| Formula | Space group | Method | Calculated energy gap [eV] |
|---|---|---|---|
| Sr₅Cu₂O₈ | P4/mnc | r²SCANh | 2.56 |
| NaZnSnSb | P21 | r²SCAN | 0.37 |